First-principles data

We ran optB88-vdW//rev-vdW-DF2 on SiH₃N(CH₃)₂* → N(CH₃)₂* + SiH₃* on tetragonal WSi₂(112) (Si-terminated) with 14.5 F/nm² preadsorbed (surface cell area 1.24 nm²) (remark: the same calculation in rev-vdW-DF2 missed its lab check on clean surfaces' barriers; the surface itself rearranges; the layer rearranges into a higher form than its reference, and a lower one may exist; the layer has a lower arrangement that the search missed; the barrier may be too high, as the path starts above the reactants' lowest state; may include a further rebuilding of the surface) and found that its activation barrier relative to the adsorbed reactant is 2.75 eV. We ran optB88-vdW//rev-vdW-DF2 on the reaction Ru(cymene)(tmm)* → Ru(cyclo[C(C(CH3)2)CHCHC(CH3)CHCH])(tmm)* + H* on Ru(0001) precovered with 10.1 H per nm² (1.59 nm² cell, cymene: p-cymene, tmm: trimethylenemethane) (remark: the same calculation in rev-vdW-DF2 missed its lab check on clean surfaces' barriers; the search may have missed a lower arrangement of the layer) and found that its activation barrier relative to the adsorbed reactant is 0.29 eV and its TS energy shift, covered minus clean surface, gas-referenced is 0.39 eV. We ran RPBE//rev-vdW-DF2 on cleavage of hydrogen from surface-bound CH₂C(CH)CH₂, with CH₂C(C)CH₂ and H both staying adsorbed, on NiAl(100) terminated by aluminum (remark: an H atom lies under the surface at this top, so a lower path may exist; a much lower path may exist) and found that its activation barrier relative to the adsorbed reactant is 1.87 eV. We ran r2SCAN+rVV10//rev-vdW-DF2 on the reaction Co(tmeda)Cl2* → Co(tmeda)Cl* + Cl* on Co/Si-terminated CoSi(100) precovered with 14.1 Si per nm² (1.56 nm² cell, tmeda: tetramethylethylenediamine) (remark: the same calculation in rev-vdW-DF2 missed its lab check on clean surfaces' barriers; the surface itself rearranges; an adsorbed state may be short-lived; the energy of spin polarization is rev-vdW-DF2's; the slab's lower magnetic state isn't used) and found that its activation barrier relative to the adsorbed reactant is 0.06 eV. We ran rev-vdW-DF2 on SiICH3* → SiCH3* + I* on Si/Ti-terminated Ti5Si3(0001) (remark: this method missed its lab check; the program warned about an electronic state; the saddle is mainly another motion than the bond's breaking) and found that its activation barrier relative to the adsorbed reactant is 0.69 eV. We ran rev-vdW-DF2 on bond scission Si₂Cl₆* → SiCl₂SiCl₃* + Cl* on the δ-Ni₂Si(100) slab (b < a < c) terminated in Ni and precovered with 22.9 Ni per nm² (surface cell area 1.05 nm²) (remark: this method missed its lab check on clean surfaces' barriers; the saddle is mainly another motion than the bond's breaking) and found that its activation barrier relative to the adsorbed reactant is 0.02 eV and its transition-state energy referenced to the vapour-phase reactant is -1.18 eV. We ran rev-vdW-DF2 on the loss of one H atom from adsorbed SiH₄ to the Mo(321) surface, leaving SiH₃* and H*, at a fluorine precoverage of 10.8 atoms per nm² (surface cell area 1.11 nm²) (remark: this method missed its lab check on clean surfaces' barriers; the layer rearranges into a higher form than its reference, and a lower one may exist; an adsorbed state may be short-lived; it may split as it lands; the saddle has no imaginary mode on a rigid slab) and found that its activation barrier relative to the adsorbed reactant is 0.14 eV. When Rh(CH₂CHCH₂)(CO)₂* dissociation to Rh(CH₂CHCH)(CO)₂* + H* on the Al/Rh termination of RhAl(110), H-precovered at 7.9 nm⁻² (surface cell area 1.01 nm²) is calculated with r2SCAN+rVV10//rev-vdW-DF2 (remark: the same calculation in rev-vdW-DF2 missed its lab check on clean surfaces' barriers), the activation barrier relative to the adsorbed reactant is 1.82 eV, the transition-state energy referenced to the vapour-phase reactant is -0.76 eV and the TS energy shift, covered minus clean surface, gas-referenced is 1.47 eV. When the reaction MoO2* → MoO* + O* on Si-terminated Mo3Si(110) precovered with 11.8 O per nm² (1.35 nm² cell) is calculated with r2SCAN+rVV10//rev-vdW-DF2 (remark: the same calculation in rev-vdW-DF2 missed its lab check on clean surfaces' barriers; the surface itself rearranges; the layer rearranges into a higher form than its reference, and a lower one may exist; the layer has a lower arrangement that the search missed), the activation barrier relative to the adsorbed reactant is 1.36 eV. When transfer of one I atom from adsorbed cyclo[CH(SiI)CHCHCHCH] to the surface, giving cyclo[CH(Si)CHCHCHCH]*, on the silicon-terminated (110) facet of Mo₅Si₃ is calculated with rev-vdW-DF2 (remark: this method missed its lab check; a bond is so stretched that an adsorbate may be little more than its pieces; the barrier may be far too high, as the path may not begin at the reactant's lowest pose), the activation barrier relative to the adsorbed reactant is 0.63 eV. We ran r2SCAN+rVV10//rev-vdW-DF2 on the loss of one Cl atom from adsorbed IrCl₃ to the Ir(111) surface, leaving IrCl₂* and Cl*, at an oxygen precoverage of 9.7 atoms per nm² (surface cell area 1.03 nm²) (remark: the same calculation in rev-vdW-DF2 missed its lab check on clean surfaces' barriers; the layer rearranges into a higher form than its reference, and a lower one may exist; the search may have missed a lower arrangement of the layer) and found that its activation barrier relative to the adsorbed reactant is 0.53 eV, its transition-state energy referenced to the vapour-phase reactant is -2.57 eV and its TS energy shift, covered minus clean surface, gas-referenced is 2.08 eV. When CH₃NH* → CH₃N* + H*, Al/Cu-terminated η2-CuAl(001), axes b < c < a is calculated with rev-vdW-DF2 (remark: this method missed its lab check), the activation barrier relative to the adsorbed reactant is 1.48 eV.